Calculated properties

Task: estimate the r2SCAN+rVV10 result for cubic GeSi7C8 [F-43m].
Answer: mass density 3.61 g cm⁻³, decomposition energy (negative if stable) 47 meV per atom and cohesive energy (E_coh) 6.45 eV per atom

Task: estimate the r2SCAN result for cubic VMn3Co4 [Im-3m].
Answer: rms group velocity of electrons at the Fermi energy 4.16 10⁵ m/s, ωp,a 3.26 eV, ħω_p,b 3.26 eV and unscreened plasma frequency along c 3.26 eV

Task: estimate the r2SCAN result for monoclinic K2Zn3O4 [C2/c].
Answer: magnetization M 0.00 Bohr magnetons per atom

Task: estimate the r2SCAN result for Ni3Ga2GeSi3 [Pmmn].
Answer: V/N 13.8 Å³ per atom

Q: What does r2SCAN+rVV10 give for the (0001) trigonal Na2BaBi3TcO13 surface [P-3]?
A: The IE (semilocal DFT) is 9.31 eV and the E_vac − E_CBM (semilocal DFT) is 7.54 eV.

Task: estimate the r2SCAN+D4 result for monoclinic Hf2Te13 [C2/m].
Answer: magnetization M 0.00 Bohr magnetons per atom

As measured, VSi2 (P6222) has a shear modulus of 142 GPa and a Young's modulus of 331 GPa.
Task: estimate the r2SCAN result for orthorhombic VSi2 (vanadium disilicide) [Cmcm].
Answer: shear elastic modulus 111 GPa and Young's modulus 270 GPa

Task: estimate the r2SCAN result for cubic PaRu2Al [Fm-3m].
Answer: calculated Eg 0.00 eV